Simulation summary

HLE17 run on cesium silver indium chloride (I4/mmm), tellurium on the chlorine site (Te_Cl), 1/18 substitution finished: theoretical HOMO-LUMO gap = 0.000 eV
AM05 run on NbK₃Se₂Te₂ (Fmm2), neutral niobium monovacancy (V_Nb), periodic cell with 32 atoms finished: theoretical HOMO-LUMO gap = 0.230 eV
DFT-PBEsol run on AlNiScO₄ (Imma), neutral aluminum monovacancy (V_Al), periodic cell with 28 atoms (remark: not the ground state) finished: theoretical HOMO-LUMO gap = 0.000 eV
DFT (LDA) run on Ga2Al5P4Sb3 (R3m), Sn substituting for Al (site 1 of 5), 20% Sn finished: theoretical HOMO-LUMO gap = 0.000 eV
r2SCANh run on RuBiF₆ (R3̄) finished: theoretical HOMO-LUMO gap = 1.903 eV, largest atomic spin magnetic moment = 0.743 μ_B
optPBE-vdW run on InAl3P3Sb (R3m), Si substituting for Al (next to 4 P), 1 in 12 finished: theoretical HOMO-LUMO gap = 0.000 eV
DFT-PBEsol run on BaClBr (Pnma), neutral barium monovacancy (V_Ba), periodic cell with 24 atoms finished: theoretical HOMO-LUMO gap = 1.952 eV
DFT (LDA) run on In3Ga5P2As6 (P1) finished: theoretical HOMO-LUMO gap = 0.074 eV
r2SCAN+D4 run on Al₆C₃N₂ (R3̄m), fluorine on the carbon site (F_C) (6-fold site), 1/12 substitution finished: theoretical HOMO-LUMO gap = 0.000 eV
DFT-r2SCAN run on Bi₂SrS₄ (Cmcm), arsenic on the sulfur site (As_S) (next to 4 Bi), 6.25% As substitution finished: theoretical HOMO-LUMO gap = 0.430 eV
DFT (LDA) run on Bi₄Sb₂Se₃Te₆ (P3m1), chlorine on the selenium site (Cl_Se) (site 3 of 3), 1/9 substitution finished: theoretical HOMO-LUMO gap = 0.000 eV
rVV10 run on GaInSeTe (P6₃mc), lead on the indium site (Pb_In), 1/8 substitution (remark: doubtful: the moment doesn't fit the electron count, so bands are partly filled on this k-mesh) finished: theoretical HOMO-LUMO gap = 0.000 eV
r2SCAN+D3(BJ) run on 2H-vanadium diselenide, neutral oxygen interstitial (Oᵢ), periodic cell with 24 atoms (remark: doubtful: the moment doesn't fit the electron count, so bands are partly filled on this k-mesh) finished: theoretical HOMO-LUMO gap = 0.000 eV
DFT-HSE06 run on MgSc6SnN8 (P-42m), Si substituting for N (next to 1 Mg and 3 Sc), 1 in 16 finished: theoretical HOMO-LUMO gap = 0.887 eV, total magnetic moment per cell = 1 μ_B, largest atomic spin magnetic moment = 0.211 μ_B
N12 run on Hg₅S₂Te₃ (I4̄m2), iodine on the sulfur site (I_S), 1/10 substitution finished: theoretical HOMO-LUMO gap = 0.000 eV
rVV10 run on SnSi₉ (I4̄), neutral tin self-interstitial (Snᵢ), periodic cell with 30 atoms finished: theoretical HOMO-LUMO gap = 0.000 eV
DFT-r2SCAN run on In₇ZrS₈ (Cm), two dopants in close proximity finished: theoretical HOMO-LUMO gap = 0.000 eV
DFT-r2SCAN run on Hg3ZnTe4 (Amm2), As substituting for Te (next to 3 Hg and 1 Zn), 12.5% As finished: theoretical HOMO-LUMO gap = 0.000 eV
mBEEF run on Ag₈Ca₃ (Im3̄m), indium on the silver site (In_Ag) (6-fold site), 1/32 substitution finished: theoretical HOMO-LUMO gap = 0.000 eV
r2SCAN+D3(BJ) run on Zr₂IBr₅ (Amm2), neutral iodine monovacancy (V_I), periodic cell with 32 atoms finished: theoretical HOMO-LUMO gap = 0.000 eV
DFT (LDA) run on Mg4Zn4S5Te3 (P3m1), neutral Te vacancy (site 1 of 3), 64-atom cell finished: theoretical HOMO-LUMO gap = 0.031 eV
DFT-PBEsol run on PtSe₄, 2D form finished: theoretical HOMO-LUMO gap = 0.000 eV
DFT-HSE06 run on tetragonal lanthanum vanadate, lithium on the vanadium site (Li_V), 1/6 substitution finished: theoretical HOMO-LUMO gap = 2.338 eV, total magnetic moment per cell = 4 μ_B, largest atomic spin magnetic moment = 0.733 μ_B
DFT-PBEsol run on Sn₂GaFe₃ (P6/mmm), neutral gallium antisite on the tin site (Ga_Sn), periodic cell with 36 atoms finished: theoretical HOMO-LUMO gap = 0.000 eV